Calculated properties

At the HSE06 on r2SCAN geometries level, bulk GaN (P63mc) in which antimony occupies 6.25% of the nitrogen positions (impurity density 2.7×10²¹ cm⁻³) (without spin-orbit coupling, periodic arrangement of neutral dopant atoms, undoped bulk r2SCAN cell dimensions) (remark: not checked against measurements) shows a zone-folding-corrected conduction-band group velocity relative to the undoped band's, at the Fermi level that one electron per dopant would give of 0.95, a Bloch character of the unfolded conduction band at the filling level for one electron per dopant atom of 52 %, a Sb character of the conduction band at the Fermi level corresponding to one electron per dopant of 0.7 % and a fraction of the conduction band on the replaced host atom prior to doping, at the filling level for one electron per dopant of 4.1 %.
At the r2SCAN+rVV10 level, Y-doped BaTiO₃ perovskite with 1 Y on Ti sites and 1 interstitial hydrogen per 8 f.u. (most stable configuration found, fully relaxed, P1 symmetry, pseudocubic a ≤ b ≤ c) (remark: not checked against measurements; the cell is polar, so this may be a frozen ferroelectric's response; includes local shifts around the defects) shows a point-charge polarization with formal ionic charges of 22.9 μC/cm².
At the rev-vdW-DF2 level, an ordered monolayer of the thiol C11H25NS (R-SH → RS* + ½ H2, R = 11-aminoundecyl) on clean W(110) (remark: this kind of calculation missed its lab check) shows a SAM packing density with the lowest energy per adsorbate (3.54 vs 4.04 vs 4.72) of 3.54 molecules/nm².
At the r2SCAN on HSE06 geometries level, a Ga-site vacancy paired with a S atom occupying an As lattice site in cubic GaAs (charge 0, spin 1, about Cs symmetry, nucleus: Ga with 4 As at 2.46 to 2.48 Å, 4.5 Å from the atom with the most spin, mean of 2 alike) (remark: the ground state is unsure) shows a N↑ − N↓ in the atom's Voronoi cell of 0.032 electrons.
At the r2SCAN + transition-state theory with a kT/h prefactor level, an O vacancy near the interface of amorphous HfO2 on amorphous SiO2 (0.6 Å into the amorphous HfO2 from interface 2, total charge +2, reaction: H in the O vacancy + H on a nearby anion → the vacancy + H2) (remark: one path at one site in one model; may include a change elsewhere in the stack; an end point may not be fully relaxed; the products have a lower arrangement; not checked against measurements) shows a log10 of the ZPE-corrected reverse rate constant in s⁻¹ at 125 °C of 0.0 and a log10 of the ZPE-corrected reverse rate constant in s⁻¹ at 400 °C of 5.5.
At the harmonic transition-state theory on RPBE//rev-vdW-DF2 level, dissociation of adsorbed Mo(cyclo[C(CHCH₃)CHCHCHCHCH]) into Mo* and cyclo[C(CHCH₃)CHCHCHCHCH]* on Mo(110) (remark: an adsorbate's ring lies on the surface, and has nearly left its metal; close to its periodic image, so may depend on the cell's size) shows a log10 of the forward rate coefficient in s⁻¹ at 200 °C of 8.0, a log10 of the forward rate coefficient in s⁻¹ at 300 °C of 8.9 and a log10 of the forward rate coefficient in s⁻¹ at 400 °C of 9.6.
At the RPBE//rev-vdW-DF2 level, N₂H₄(ads) → NH₂NH(ads) + H(ads) on Ru(0001) with 1.3 nm⁻² of preadsorbed 1,5-cyclooctadiene (1.59 nm² cell, cod: 1,5-cyclooctadiene) shows an energy barrier for the surface reaction from the adsorbed initial state of 0.88 eV and a reverse reaction barrier with respect to separately adsorbed products of 1.48 eV.
According to r2SCAN ΔSCF on r2SCAN+rVV10 geometries, a Cl atom (bonded to Si of the surface) of reacted NbCl5 (split into Cl3Nb (on Ni and Si), Cl (on Si) and Cl (on Ni and Si)) on clean NiSi(010) (Pnma setting, b the shortest axis) (coverage 0.89 × 10¹⁴ cm⁻²) (remark: not checked against measurements; the thin slab distorts; the surface is metastable, as it has a lower form; other products may be lower) has a ΔEB(Cl 2p3/2) + Φ(adsorbate-free surface), relative to the average over 5 Cl bonded to Nb in gaseous NbCl₅ of -2.79 eV, an initial-state part of the Cl 2p3/2 shift (relative to Cl bonded to Nb in gaseous NbCl5, a mean over 5 such atoms, after adding the adsorbate-free surface's work function) of -0.87 eV and a final-state (screening) part of the Cl 2p3/2 shift (relative to Cl bonded to Nb in gaseous NbCl5, a mean over 5 such atoms, after adding the adsorbate-free surface's work function) of -1.92 eV.
According to DFT-LDA, calcium- and tin-codoped wurtzite GaN, with 12.5% and 12.5% of cation sites occupied, respectively (0 GPa, one Ga₃₆Ca₆Sn₆N₄₈ quasirandom supercell, spatially uniform +P to −P switching through P6_3/mmc) (remark: the same calculation in r2SCAN+rVV10 missed its lab check; real films switch at far lower fields) has an intrinsic Ec from the steepest slope of the path (forward) of 31.0 MV/cm and an intrinsic coercive field for backward switching, from the steepest slope of the energy path of 30.4 MV/cm.
According to r2SCAN with a full core hole, an O atom (neighbours Ga at 1.89 Å (which has 4 O), Ga at 2.02 Å (5 O), In at 2.19 Å (7 O), In at 2.23 Å (6 O)) in In-Ga-O in the amorphous phase (In:Ga at. ratio 2:1) (quenched, defect-free, sample ID 2, 1 eV broadening applied, energy calibrant: measured ZnO peak) (remark: such values missed their lab check; a learned potential made the glass) has an O K-edge absorption threshold (taken at a cross-section of 0.25 Mb) of 532.35 eV, a centroid energy of the O K-edge absorption spectrum between 528 and 548 eV of 538.82 eV, an O K-edge XAS peak position (1st of 4 peaks) of 534.6 eV, a hν at the 2nd of 4 O K-edge absorption maxima of 538.6 eV, a photon energy at the 3rd of 4 O K-edge absorption maxima of 541.5 eV and an O K-edge XAS peak position (4th of 4 peaks) of 545.7 eV.
At the DFT-LDA level, wurtzite GaN with Zn on 8.33% of the cation sites and Si on 8.33% of the cation sites ((0001) film at +2% biaxial strain, one quasi-random Ga40Zn4Si4N48 cell, lowest unconstrained path found for polarization reversal in 48 formula units) (remark: not checked against measurements) shows a ferroelectric switching barrier of 100.0 meV per formula unit.
According to RPBE ΔSCF on r2SCAN+rVV10 geometries, a surface Al atom (bonded to 6 Al, and to C of the adsorbate; 0.6 Å above the adsorbate-free surface's top heavy atom) beside reacted GaEt3 (split into C4H10Ga (on Al) and C2H5 (on Al)) on bare Al(111) (coverage 0.91 per nm²) (remark: its lab check passed, but had no case like this; other products may be lower) has a BE(Al 2p3/2) relative to the Fermi edge with single-line experimental calibration of 72.52 eV and a ΔBE(Al 2p3/2) vs. the substrate peak of -0.12 eV.